Computed values

Crystal; Case; Functional; Remark; +1/0 trap level above the valence band edge of 4H-SiC [eV]
Si substituting for C near the SiO2/4H-SiC interfaces on the (0001) and (000-1) faces, model 3; 4H-SiC(0001)/SiO2, Si face, interface 1, 6.4 Å inside the SiC, site coordination 4 Si; r²SCAN; "one site in one model; the same calculation in HSE06 missed its lab check"; 0.13